Simulation summary

Calculations on interstitial oxygen in amorphous InGaZnO4 quenched at 3 K/ps (defect charge -1, two Ga–O bonds of 1.94 and 2.04 Å and one In–O bond of 2.29 Å) with r²SCAN (remark: a learned potential made the glass) yield a net atomic charge of that O from Bader analysis of -1.00 e.